Simulation summary

monoclinic (P21/c) ZrO2 with Nd on 12.5% of the cation sites and compensating vacancies on 3.12% of the O sites, stress-free, one quasi-random Zr28Nd4O62 cell
functional: r2SCAN
remark: not checked against measurements
shortest cell edge in the pseudocubic setting: 5.216 Å
intermediate pseudocubic lattice parameter: 5.268 Å
longest pseudocubic lattice parameter: 5.372 Å